MACE-MPA-0+D3(BJ) (machine-learned potential) gives SrH2PbO2BrCl in Cm an average volume per atom of 18.5 A^3/atom.